{"formula": "O vacancy at the 180° domain wall on (010) in polar orthorhombic (Pca2₁) HfO2", "case": "same tetragonal distortion in both domains, no polar-layer offset, q = +2, defect at nonpolar parent coordinates (0.25, 0.75, 0.25), 3-coordinate O site, 53 Å² of DW per defect", "xc": "r²SCAN on r²SCAN+rVV10 geometries", "remark": "not checked against measurements; the wall slides freely from some places; the wall is held partway through a step, so it depends on the defects' spacing; uncorrected for its images' field, which can attract the wall", "binding energy to the wall (positive if they attract) [eV]": 0.522}
{"formula": "In in place of Hf at the 180° domain wall on (010) in polar orthorhombic (Pca21) Hf0.5Zr0.5O2", "case": "with the tetragonal pattern reversed and the polar layers in register, which is locally Pbca, cations ordered in planes that alternate along c, charge -1, defect at (0, 0, 0) of the non-polar parent's cell, one defect per 53 Å² of wall", "xc": "r²SCAN on r²SCAN+rVV10 geometries", "remark": "not checked against measurements; uncorrected for its images' field, which can attract the wall", "binding energy to the wall (positive if they attract) [eV]": 0.032, "size of its energy difference between the two domains [eV]": 0.000}
{"formula": "wurtzite GaN with Al replacing Ga at the 180° domain wall on (21-30)", "case": "IDB* wall with one kink per 2.5 unit cells, moving by kink propagation, q = 0, wall area per defect 87 Å²", "xc": "r²SCAN+rVV10", "remark": "not checked against measurements", "binding energy to the wall (positive if they attract) [eV]": 0.063, "size of its energy difference between the two domains [eV]": 0.000}
{"formula": "O vacancy paired with Al replacing Hf at a head-to-tail 90° domain wall parallel to (011) in the ferroelectric o-phase (Pca21) of HfO2", "case": "a twin that exchanges b and c, by the operation (a,c,b), charge +1, defect at (0, 0, 0) and (0.25, -0.25, -0.25) of the non-polar parent's cell, 3-fold O site, one defect per 74 Å² of wall", "xc": "PBEsol on r²SCAN+rVV10 geometries", "remark": "not checked against measurements; the periodic cell distorts the wall's potential step; the wall slides freely from some places; uncorrected for its images' field, which can attract the wall", "binding energy to the wall (positive if they attract) [eV]": 0.783}
{"formula": "a vacancy of Pb at the 180° domain wall on (100) in tetragonal PbTiO3", "case": "with a and b clamped to SrTiO3, charge -2, defect at (0, 0, 0) of the non-polar parent's cell, one defect per 65 Å² of wall", "xc": "r²SCAN+rVV10", "remark": "not checked against measurements; uncorrected for its images' field, which can attract the wall", "binding energy to the wall (positive if they attract) [eV]": 0.191, "size of its energy difference between the two domains [eV]": 0.001}
{"formula": "substitutional hydrogen at the O site in the 180° polarization domain wall lying on (010) in Pca2_1 HfO2", "case": "same tetragonal distortion in both domains, no polar-layer offset, q = +1, defect at nonpolar parent coordinates (0.25, 0.75, 0.25), 3-coordinate O site, 53 Å² of DW per defect", "xc": "r²SCAN+rVV10", "remark": "not checked against measurements; uncorrected for its images' field, which can attract the wall", "binding energy to the wall (positive if they attract) [eV]": 0.045, "size of its energy difference between the two domains [eV]": 0.007}
{"formula": "polar orthorhombic Pca2₁ Hf0.5Zr0.5O2 with Y on an Hf site paired with a vacant O site at the 180° domain wall on (100)", "case": "tetragonal mode reversed, polar layers unshifted, cations ordered in alternating (001) planes, net defect charge +1, positions (0, 0, 0) and (0.25, -0.25, -0.25) in the non-polar parent unit cell, O site with CN = 3, 51 Å² of wall per defect pair", "xc": "LDA on r²SCAN+rVV10 geometries", "remark": "not checked against measurements; the defect changes its form as the wall passes; a layer can be half reversed, so the wall's places are only nominal; a lower state, in which the wall leaves or distant rows reverse, isn't counted; the wall slides freely from some places; the wall is held partway through a step, so it depends on the defects' spacing; uncorrected for its images' field, which can attract the wall", "binding energy to the wall (positive if they attract) [eV]": 0.858}
{"formula": "substitutional boron at the Hf site in the 180° polarization domain wall lying on (010) in Pca2_1 Hf0.5Zr0.5O2", "case": "with tetragonal displacements inverted across the wall and no slip of the polar layers, giving local Pbca order, alternating cation planes normal to c, charge state -1, defect occupying (0, 0, 0) in reduced coordinates of the nonpolar parent, 53 Å² of wall per defect", "xc": "r²SCAN on r²SCAN+rVV10 geometries", "remark": "not checked against measurements; uncorrected for its images' field, which can attract the wall", "binding energy to the wall (positive if they attract) [eV]": 0.389, "size of its energy difference between the two domains [eV]": 0.000}